Simulation summary

* HfO<sub>4</sub>Zr (Pc), substitutional W on the Hf site adjacent to substitutional N on the O site (W<sub>Hf</sub>–N<sub>O</sub>), an ordered alloy, in its lowest form at each charge: hybrid DFT (HSE06) (remark: not checked against measurements) ΔV<sub>rel</sub> (q = +1, E<sub>F</sub> = E<sub>V</sub>) -2.7 Å³, relaxation volume ΔV<sub>rel</sub> of the +1 charge state, Fermi energy at the conduction band edge -0.9 Å³, biaxial strain coefficient of the formation energy ((001) plane, tensile strain positive) in charge state +1, Fermi energy at the valence-band maximum 36 meV/%, rate of change of formation energy with axial tensile strain, stress applied along [100] only, charge +1, electron chemical potential at the valence band maximum -28 meV/%
* Ni (Fm-3m), S migration by the interstitial mechanism, ferromagnetic, at the highest saddle for diffusion in three dimensions, S next to 6 Ni: RPBE (remark: rough, from a coarse k-mesh) defect relaxation volume 20.2 Å³
* BN (F-43m), substitutional Mg on the B site adjacent to substitutional C on the B site (Mg<sub>B</sub>–C<sub>B</sub>), in its lowest form at each charge: DD-r²SCAN (remark: not checked against measurements) ΔV<sub>rel</sub> (q = +1, E<sub>F</sub> = E<sub>V</sub>) 8.4 Å³, relaxation volume ΔV<sub>rel</sub> of the +1 charge state, Fermi energy at the conduction band edge 9.0 Å³, min. slope of formation energy vs. (001) biaxial tensile strain across orientational variants of the defect, q = +1, E<sub>F</sub> = VBM -377 meV/%, largest (most positive) strain derivative of the formation energy among defect orientations, (001) biaxial tension, charge state +1, Fermi level at the valence band maximum -318 meV/%, lowest slope of formation energy vs. tensile strain among defect orientations, uniaxial stress along [110], charge +1, Fermi level at the valence band maximum -197 meV/%, max. dE_f/dε over orientations (uniaxial stress ∥ [110], tensile ε > 0, q = +1, E<sub>F</sub> = E<sub>VBM</sub>) -149 meV/%
* ZrSiO4 (I41/amd), S on O's site next to a vacancy of O, in the lowest form on its migration path: hybrid DFT (HSE06) (remark: not checked against measurements) ΔV<sub>rel</sub> (q = +2, E<sub>F</sub> = E<sub>V</sub>) 9.8 Å³, relaxation volume ΔV<sub>rel</sub> of the +2 charge state, Fermi energy at the conduction band edge 18.6 Å³
* Os (P6<sub>3</sub>/mmc), N<sub>i</sub> diffusion, at the highest saddle for diffusion along [001], N next to 3 Os: DFT (r2SCAN) (remark: rough, from a coarse k-mesh) defect relaxation volume 10.2 Å³
* MgO (Fm-3m), Sc on Mg's site next to a vacancy of O, in its lowest form at each charge: hybrid DFT (HSE06) (remark: the pair may not be bound; not checked against measurements) ΔV<sub>rel</sub> (q = +2, E<sub>F</sub> = E<sub>V</sub>) 8.4 Å³, relaxation volume ΔV<sub>rel</sub> of the +2 charge state, Fermi energy at the conduction band edge 29.1 Å³
* 4H-CSi (P6<sub>3</sub>mc), substitutional Cl on the C site adjacent to a C antisite on the Si site (Cl<sub>C</sub>–C<sub>Si</sub>), in its lowest form at each charge: hybrid DFT (HSE06) (remark: not checked against measurements) ΔV<sub>rel</sub> (q = +2, E<sub>F</sub> = E<sub>V</sub>) 1.9 Å³, relaxation volume ΔV<sub>rel</sub> of the +2 charge state, Fermi energy at the conduction band edge 2.7 Å³, biaxial strain coefficient of the formation energy ((001) plane, tensile strain positive) in charge state +2, Fermi energy at the valence-band maximum -173 meV/%, lowest slope of formation energy vs. tensile strain among defect orientations, uniaxial stress along [100], charge +2, Fermi level at the valence band maximum -112 meV/%, max. dE_f/dε over orientations (uniaxial stress ∥ [100], tensile ε > 0, q = +2, E<sub>F</sub> = E<sub>VBM</sub>) 18 meV/%
* rutile SnO2 (P42/mnm), Al on Sn's site next to Ta on Sn's site, in its lowest form at each charge: HSEsol (remark: not checked against measurements) relaxation volume in charge state 0 -9.5 Å³, strain derivative of the formation energy in charge state 0 under tensile biaxial strain in the (001) plane 105 meV/%, formation energy change per unit tensile strain under [100] uniaxial stress, defect charge 0 21 meV/%
* low quartz (O<sub>2</sub>Si), vacancy on the Si sublattice adjacent to substitutional S on the O site (V<sub>Si</sub>–S<sub>O</sub>), in its lowest form at each charge: DD-r²SCAN (remark: depends on the cell's size; not checked against measurements) relaxation volume in charge state 0 -16.8 Å³, strain derivative of the formation energy in charge state 0 under tensile biaxial strain in the (001) plane -19 meV/%, lowest slope of formation energy vs. tensile strain among defect orientations, uniaxial stress along [100], charge 0 -84 meV/%, strain derivative of the defect formation energy for uniaxial stress along [100] (tensile strain positive), charge state 0, maximum over defect orientations 30 meV/%
* m-O<sub>2</sub>Zr, substitutional Al on the Zr site adjacent to substitutional Al on the Zr site (Al<sub>Zr</sub>–Al<sub>Zr</sub>), in its lowest form at each charge: DD-r²SCAN (remark: not checked against measurements) relaxation volume in charge state 0 -9.1 Å³, strain derivative of the formation energy in charge state 0 under tensile biaxial strain in the (001) plane 401 meV/%, formation energy change per unit tensile strain under [100] uniaxial stress, defect charge 0 74 meV/%
* N<sub>3</sub>Nb<sub>4</sub> (I4/mmm), V_N–O complex, the lowest of the inequivalent N sites, O next to 6 Nb: DFT (r2SCAN) (remark: rough, from a coarse k-mesh) defect relaxation volume 0.8 Å³
* zinc-blende AlAs (F-43m), interstitial Ge, in the lowest form on its migration path: DFT-PBEsol (remark: not checked against measurements) ΔV<sub>rel</sub> (q = +2, E<sub>F</sub> = E<sub>V</sub>) 15.4 Å³, relaxation volume ΔV<sub>rel</sub> of the +2 charge state, Fermi energy at the conduction band edge 8.0 Å³
* fluorite CaF<sub>2</sub>, vacancy on the Ca sublattice adjacent to substitutional Y on the Ca site (V<sub>Ca</sub>–Y<sub>Ca</sub>), in its lowest form at each charge: HSEsol (remark: not checked against measurements) relaxation volume in charge state 0 5.5 Å³
* CuAu-I ordered As<sub>2</sub>GaIn (P-4m2), substitutional Ag on the Ga site (Ag<sub>Ga</sub>), an ordered alloy, in its lowest form at each charge: hybrid DFT (HSE06) (remark: not checked against measurements) ΔV<sub>rel</sub> (q = -2, E<sub>F</sub> = E<sub>V</sub>) 7.9 Å³, relaxation volume ΔV<sub>rel</sub> of the -2 charge state, Fermi energy at the conduction band edge -25.4 Å³, biaxial strain coefficient of the formation energy ((001) plane, tensile strain positive) in charge state -2, Fermi energy at the valence-band maximum 17 meV/%, dE_f/dε under uniaxial stress ∥ [100] (tetragonal setting, tensile ε > 0, charge state -2, E<sub>F</sub> = E<sub>VBM</sub>) 8 meV/%
* wurtzite AlN (P63mc), S on N's site next to Zr on Al's site, in its lowest form at each charge: DFT (r2SCAN) (remark: not checked against measurements) relaxation volume in charge state 0 22.4 Å³, strain derivative of the formation energy in charge state 0 under tensile biaxial strain in the (001) plane -475 meV/%, formation energy change per unit tensile strain under [100] uniaxial stress, defect charge 0 -170 meV/%
* IrSi (Pnma), S interstitial (S<sub>i</sub>), most stable site, S next to 1 Si and 3 Ir, host Si displaced off the lattice sites: DFT (r2SCAN) (remark: rough, from a coarse k-mesh) defect relaxation volume 19.8 Å³